Co2AlSi (P21)
functional: DFT (LDA)
remark: doubtful: it includes the strain energy of another functional's geometry
excess enthalpy over a mechanical mixture of P213 CoSi and P213 CoAl: -22.98 meV per atom